Calculated properties

Formula	Symmetry	Case	Theory	Remark	Core-level W 4f binding-energy shift (relative to the perfect crystal) [eV]	Initial-state part of the W 4f shift (relative to the perfect crystal) [eV]	Final-state (screening) part of the W 4f shift (relative to the perfect crystal) [eV]
2H-WSe2	P63/mmc	O on Se's site next to interstitial H, 2H polytype, at the measured lattice, charge +1, atom: W with 1 O at 2.19 Å and 5 Se at 2.51 to 2.53 Å, 2.2 Å from the defect	r2SCAN ΔSCF	such values missed their lab check, which had only other elements	0.68	0.71	-0.03